Computed values

formula & space group & system & theory & remark & result \\
\hline
gas-phase dissociative ionization e⁻ + SiH2=NH → SiH2⁺ + NH + 2 e⁻ & - & parent molecule: silanimine & r²SCAN-D4//ωB97X-D3(BJ) & not checked against measurements & thermochemical threshold E$_{th}$(0 K) 13.58 eV \\
4H-silicon carbide & - & Be substituting for C (Be$_{C}$), ground-state structure at each charge state q & HSE & the same atoms are lower as another defect; the spin is unsure; it may have changed its form; not checked against measurements & ε(0/-1) − E$_{VBM}$ at +2% biaxial (001) strain 1.399 eV \\
a-SiCN:H with 39 at.% H (modeled as Si$_{36}$N$_{22}$C$_{28}$H$_{54}$) & - & reaction Si-H + NH3 → Si-NH2 + H2 of one molecule with one Si-H bond, scissile bond 1.49 Å, one site picked for a low-lying TS, Si reaction center bound to 1 H, 1 N and 2 C, departing H bound to 1 Si & r²SCAN+rVV10 & this method missed its lab check on reaction energies; the glass is a bond-switching model & overall reaction energy from the separated molecule and glass to the reacted glass and gaseous by-product (negative if exothermic) -0.63 eV \\
gas-phase reaction GaMe2(OiPr) → GaMe2 + OiPr & - & - & CCSD(T)//PBE0-D3(BJ) & not checked against measurements & bond dissociation enthalpy (BDE) at 298 K 417.7 kJ mol⁻¹ \\
intermediate of the gas-phase silylation Rh(C2H4)2(acac) + Si2H6 → Rh(C2H4)2(SiH3) + SiH3OC(CH3)(CHC(CH3)(O)) & - & singlet, whose only reacting bonds are the old Rh-O and the new Rh-Si; acac: acetylacetonate & ωB97M-V//ωB97X-D3(BJ) & not checked against measurements & H$_{rel}$ (298 K, separated reactants as zero) -58.4 kJ mol⁻¹ \\
bare cobalt(0001) versus amorphous HfO$_2$, OH coverage 6.7 nm⁻² & - & initial uptake of MoO2Cl2 with no inhibitor, precursor pressure of 10 Pa & transition-state theory on r²SCAN+rVV10 (no better than guessing on published processes) & this method missed its lab check on sticking probabilities; first steps on ideal surfaces, not a film's selectivity; one patch of a glass that a learned potential made; this approach missed its lab check on selectivity; uptake on Co(0001) may be too high & lg of the substrate-to-substrate uptake rate ratio, Co(0001) divided by HfO$_2$, T = 250 °C 0.0; lg of the substrate-to-substrate uptake rate ratio, Co(0001) divided by HfO$_2$, T = 400 °C 0.0; lg of the substrate-to-substrate uptake rate ratio, Co(0001) divided by HfO$_2$, T = 550 °C 0.0 \\
gas-phase reaction AlEt2Cl → AlEt2 + Cl & - & - & a collision-limit estimate on ωB97M(2)//PBE0-D3(BJ) & not checked against measurements & upper-bound log10 k(p→∞) at 200 °C, with k in s⁻¹ -39.9; upper-bound log10 k(p→∞) at 300 °C, with k in s⁻¹ -30.0; upper-bound log10 k(p→∞) at 400 °C, with k in s⁻¹ -23.1 \\
hexagonal WC & P-6m2 & - & RPBE & not checked against measurements & spin-summed Fermi surface area 11.3 Å⁻²; Fermi velocity averaged over the Fermi surface 5.32 ×10⁵ m/s; g(E$_F$), electronic density of states per atom at the Fermi level 0.151 states/(eV atom) \\
the aqueous reaction HOOCCOOH + Sn(OH)2(CH3)(OSn(OH)2(CH3)) → Sn(OH)3(CH3) + Sn(OH)2(CH3)(OC(O)(C(O)(OH))) & - & undissociated molecules at 1 mol/L in pure water, no explicit solvent & ωB97M-V/C-PCM//B3LYP-D4 & checked against only a few measurements & reaction Gibbs energy Δ$_r$G at 25 °C -18.4 kJ mol⁻¹ \\
Al-terminated CsCl-type NiAl(100) under a thin melt-quenched Ta layer & - & layer of 26 atoms per nm², mean of 2 samples, 131 Å² surface cell & r²SCAN & not checked against measurements; a learned potential made the layer; so thin a layer can crystallize, which makes the result depend on the cell & fraction of reflected electrons with conserved in-plane wavevector 0.48; electron band-switching probability on reflection 0.18 \\
IrF$_6$ + N$_2$H$_4$ → Ir(NH$_2$NH)F$_5$ + HF TS (protolysis, gas phase) & - & quartet path & ωB97X-D3(BJ) & - & r(Ir–F) for the bond being broken 2.53 Å; MBO of the breaking Ir–F bond 0.19; r(H–N) for the bond being broken 1.59 Å; MBO of the breaking H–N bond 0.12; Ir···N separation in the nascent bond 2.67 Å; BO_Mayer(Ir–N) of the forming bond 0.21 \\
H_i in a-In-Ga-Zn-O (In:Ga:Zn = 3:2:1) & - & 174-atom supercell, sample 4 & r²SCAN + transition-state theory & a learned potential made the glass; the activation energy is too high, to judge by measurements & activation energy E$_a$ for diffusion of the defect with charge +1 between 100 and 400 °C 1.08 eV; log₁₀(D₀ / cm² s⁻¹) for charge state +1, 100–400 °C -2.4 \\
atomic hydrogen adsorbed on molybdenum (110) with silicon preadsorbed at 14.3 atoms/nm² & - & slab cell with a surface area of 1.75 nm² & r²SCAN+rVV10//rev-vdW-DF2 & the same calculation in rev-vdW-DF2 missed its lab check on clean surfaces; the surface itself rearranges; the clean surface's cell may differ in width & change in adsorption energy relative to the clean surface (positive = weaker binding) 0.34 eV \\
the gas-phase ion-pair formation e⁻ + SnEt2Cl → SnEt2⁺ + Cl⁻ + e⁻ & - & - & B2GP-PLYP-D3(BJ)//ωB97X-D3(BJ) & not checked against measurements & thermochemical threshold E$_{th}$(0 K) 6.87 eV \\
Sn(NMe2)4 adsorbed on amorphous InGaZnO4 with 6.9 OH per nm² & - & coverage 0.86 per nm², reacted: SnC8H25N4 (with H from the surface, on Ga and O) & rev-vdW-DF2//r²SCAN+rVV10 & not checked against measurements; one small patch, and a learned potential made the glass; the surface is metastable, as it has a lower form; other products may be lower & reactive adsorption energy E$_{ads}$ vs. gas-phase adsorbate (more negative = stronger binding) -2.28 eV \\
amorphous In2O3 & - & O atom (neighbours In at 2.11 Å (which has 5 O), In at 2.26 Å (5 O), In at 2.26 Å (5 O), In at 2.62 Å (6 O); 2.75 Å from the defect) at an O vacancy (charge 0; the missing O was bonded to 3 In; nearest metals In at 1.5 Å, In at 2.0 Å, In at 2.3 Å, In at 3.4 Å and In at 3.6 Å) & LAK ΔSCF on r²SCAN geometries & not checked against measurements; a learned potential made the glass; it may ionize in a larger cell & O 1s BE shift vs. mean O BE of the defect-free film -0.06 eV \\